Computed values

| formula | symmetry | case | method | result |
|---|---|---|---|---|
| monoclinic Cs$_2$PbGe | C2 | - | r2SCAN+rVV10 | density ρ 5.15 g/cm³; formation energy ΔE$_{cp}$ relative to the most competing phases 22 meV atom⁻¹; cohesive energy (E$_{coh}$) 2.53 eV/atom |
| K2CdGeO4 | Pca21 | - | r2SCAN+rVV10 | density ρ 4.16 g/cm³; cohesive energy (E$_{coh}$) 4.13 eV/atom |
| Li2TiSe3 | C2/m | - | r2SCAN+rVV10 | density ρ 4.39 g/cm³; formation energy ΔE$_{cp}$ relative to the most competing phases -5 meV atom⁻¹; cohesive energy (E$_{coh}$) 4.08 eV/atom |
| monoclinic Ti$_2$WC$_3$ | C2/m | - | r2SCAN | density ρ 8.62 g/cm³; formation energy ΔE$_{cp}$ relative to the most competing phases 41 meV atom⁻¹; cohesive energy (E$_{coh}$) 7.40 eV/atom; N(E$_F$) 0.30 per eV per atom |
| Sc4HO2 | P-42m | - | r2SCAN+rVV10 | density ρ 3.16 g/cm³; formation energy ΔE$_{cp}$ relative to the most competing phases 202 meV atom⁻¹; cohesive energy (E$_{coh}$) 5.39 eV/atom; N(E$_F$) 0.62 per eV per atom |
| orthorhombic NaCdSb | Pbca | - | r2SCAN | density ρ 5.33 g/cm³; formation energy ΔE$_{cp}$ relative to the most competing phases 11 meV atom⁻¹ |
| tetragonal Pr$_4$W$_8$Si$_8$C$_3$ | P4/mmm | - | r2SCAN | density ρ 9.87 g/cm³; formation energy ΔE$_{cp}$ relative to the most competing phases 31 meV atom⁻¹; N(E$_F$) 0.31 per eV per atom |
| HfBeSi | P63/mmc | - | PBEsol | density ρ 8.65 g/cm³; formation energy ΔE$_{cp}$ relative to the most competing phases -79 meV atom⁻¹; N(E$_F$) 0.13 per eV per atom |
| orthorhombic ScTi$_4$N$_5$ | Immm | - | r2SCAN | density ρ 5.19 g/cm³; formation energy ΔE$_{cp}$ relative to the most competing phases 13 meV atom⁻¹; cohesive energy (E$_{coh}$) 6.65 eV/atom; N(E$_F$) 0.37 per eV per atom |
| hexagonal Hf$_3$ZrBe$_2$Ge$_2$Te$_2$ | P-6m2 | - | r2SCAN+rVV10 | density ρ 9.55 g/cm³; formation energy ΔE$_{cp}$ relative to the most competing phases 23 meV atom⁻¹; cohesive energy (E$_{coh}$) 5.45 eV/atom; N(E$_F$) 0.11 per eV per atom |
| NaMnN2 | I-42d | no spin | r2SCAN | density ρ 3.45 g/cm³; cohesive energy (E$_{coh}$) 3.72 eV/atom; N(E$_F$) 0.58 per eV per atom |
| Tb5P2S3 | Immm | - | r2SCAN | density ρ 7.19 g/cm³; formation energy ΔE$_{cp}$ relative to the most competing phases 2 meV atom⁻¹; N(E$_F$) 0.32 per eV per atom |